- AsSb2P3 (Cm): r²SCAN+D3(BJ) density 4.596 g/cm³, mean distance to the nearest neighbour 2.415 Å, lattice constant a 11.53 Å, lattice constant b 3.647 Å, lattice constant c 8.238 Å, β of the conventional cell 120.9 °
- CdPbP2 (I-42d): r2SCAN density 5.847 g/cm³, mean distance to the nearest neighbour 2.590 Å, lattice constant a 6.017 Å, lattice constant c 11.97 Å, mean distance from Pb to its 4 nearest neighbours 2.623 Å
- V6BC3 (C2/m): r2SCAN density 5.910 g/cm³, mean distance to the nearest neighbour 2.013 Å, lattice constant a 9.468 Å, lattice constant b 2.911 Å, lattice constant c 7.188 Å, β of the conventional cell 90.27 °
- Nb2Co2GaAs (I-42d): HSE06 density 8.318 g/cm³, mean distance to the nearest neighbour 2.423 Å, lattice constant a 5.630 Å, lattice constant c 11.29 Å, mean distance from As to its 4 nearest neighbours 2.402 Å
- MnFe4Ni2Ga (Amm2): PBEsol (remark: doubtful) density 8.774 g/cm³, mean distance to the nearest neighbour 2.435 Å, lattice constant a 4.046 Å, lattice constant b 4.931 Å, lattice constant c 8.830 Å, mean distance from Fe to its 12 nearest neighbours 2.497 Å
- Sr2AgPdNi2Au6 (C2): r2SCAN density 11.96 g/cm³, mean distance to the nearest neighbour 2.766 Å, lattice constant a 5.347 Å, lattice constant b 9.752 Å, lattice constant c 8.990 Å, β of the conventional cell 90.02 °
- Mg4Zr3TiO12 (P-1): HSE06 density 4.623 g/cm³, mean distance to the nearest neighbour 2.009 Å, lattice constant a 5.243 Å, lattice constant b 5.413 Å, lattice constant c 7.734 Å, mean distance from Ti to its 6 nearest neighbours 1.970 Å
- Ba2SO5 (C2): HSE06 density 4.378 g/cm³, mean distance to the nearest neighbour 1.811 Å, lattice constant a 6.673 Å, lattice constant b 6.810 Å, lattice constant c 6.457 Å, β of the conventional cell 91.25 °
- wurtzite HgSe: r2SCAN density 7.808 g/cm³, mean distance to the nearest neighbour 2.681 Å, mean distance from Hg to its 4 nearest neighbours 2.683 Å; vs measured: HgSe (zincblende, F-43m): density = 8.24 g/cm³ (calculated from unit cell)
- Y3RhO7 (C222_1): PBEsol density 5.744 g/cm³, mean distance to the nearest neighbour 2.070 Å, lattice constant a 7.361 Å, lattice constant b 10.36 Å, lattice constant c 7.303 Å, mean distance from Rh to its 6 nearest neighbours 1.954 Å
- Sc2GaAlAs4 (Amm2): r2SCAN density 3.932 g/cm³, mean distance to the nearest neighbour 2.520 Å, lattice constant a 4.110 Å, lattice constant b 8.219 Å, lattice constant c 12.16 Å, mean distance from Sc to its 4 nearest neighbours 2.629 Å
- Hf4CrN4 (I4/m): r2SCAN density 12.44 g/cm³, mean distance to the nearest neighbour 2.166 Å, lattice constant a 6.968 Å, lattice constant c 4.520 Å, mean distance from Hf to its 5 nearest neighbours 2.230 Å
- WHfTiS6 (P312): PBEsol density 5.883 g/cm³, mean distance to the nearest neighbour 2.395 Å, lattice constant a 6.053 Å, lattice constant c 5.360 Å, mean distance from Ti to its 6 nearest neighbours 2.416 Å, mean distance from Hf to its 6 nearest neighbours 2.503 Å
- Hg3PbTe4 (Pm-3m): r2SCAN density 9.123 g/cm³, mean distance to the nearest neighbour 3.108 Å, lattice constant a 6.216 Å, mean distance from Pb to its 6 nearest neighbours 3.108 Å, mean distance from Hg to its 6 nearest neighbours 3.108 Å
- MnRe5Cd2Ge4 (Cmmm): r2SCAN (remark: not the ground state) density 11.64 g/cm³, mean distance to the nearest neighbour 2.610 Å, lattice constant a 5.417 Å, lattice constant b 9.592 Å, lattice constant c 8.243 Å, mean distance from Mn to its 10 nearest neighbours 2.697 Å
- Pt3Au (Pm-3m): r2SCAN density 20.50 g/cm³, mean distance to the nearest neighbour 2.819 Å, lattice constant a 3.986 Å, mean distance from Pt to its 12 nearest neighbours 2.819 Å, mean distance from Au to its 12 nearest neighbours 2.819 Å